Simulation summary

MgHgBr4 in P-4m2 by PBE+D3 → enthalpy of formation -1.17 eV/atom
WSe3 in P-42_1m by r2SCAN → enthalpy of formation -0.08 eV/atom
C3Si in P3m1 by SevenNet-l3i5 (machine-learned potential) → enthalpy of formation 0.54 eV/atom
TiMn3O6 in R3 by PBE → enthalpy of formation -2.05 eV/atom
B2PN in P-4m2 by MACE-MPA-0 (machine-learned potential) (remark: doubtful: it relaxed to a cell whose proportions differ from the given one's by over 8%) → enthalpy of formation -0.31 eV/atom
VMoN2 in P6_3/mmc by PBE → enthalpy of formation -0.79 eV/atom
Li3NbO4 in Pnma by PBEsol → enthalpy of formation -2.49 eV/atom
CuRu3 in R-3m by revPBE (remark: doubtful: it includes the strain energy of another functional's geometry) → enthalpy of formation 0.19 eV/atom
KBeSb in P6_3mc by PBEsol → enthalpy of formation -0.11 eV/atom
TaNb3Bi4 in Pmm2 by PBEsol (remark: doubtful: it includes the strain energy of another functional's geometry) → enthalpy of formation 0.45 eV/atom
SrMn2B2O6 in I-42m by PBE+U → enthalpy of formation -2.65 eV/atom
PbPtF6 in R-3m by PBEsol → enthalpy of formation -1.77 eV/atom
ZnSnO3 in R3m by r2SCAN+D3(BJ) → enthalpy of formation -1.63 eV/atom
ZrHfN2 in P4/mmm by r2SCAN → enthalpy of formation -1.99 eV/atom
AgLiTe in Pnma by PBEsol → enthalpy of formation -0.46 eV/atom
SrCa4S5 in R-3m by PET-OMAD-S (machine-learned potential) → enthalpy of formation -2.21 eV/atom
Ca2SeTe in P-6m2 by optB88-vdW → enthalpy of formation -1.90 eV/atom
Pr3ZnC in Pm-3m by PBE → enthalpy of formation -0.19 eV/atom
Ga2AlPAs2 in Imm2 by LDA → enthalpy of formation -0.40 eV/atom
AgInSn in F-43m by PBE → enthalpy of formation 0.13 eV/atom
MgGa2S4 in Cccm by PBEsol → enthalpy of formation -0.82 eV/atom
HfVS4 in Pc by r2SCAN (remark: doubtful: it includes the strain energy of another functional's geometry) → enthalpy of formation -1.24 eV/atom
Hf2ZrTi3N6 in Cm by PBEsol → enthalpy of formation -1.93 eV/atom
NbTa3Si4 in Pmmm by SCAN (remark: doubtful: it includes the strain energy of another functional's geometry) → enthalpy of formation -0.22 eV/atom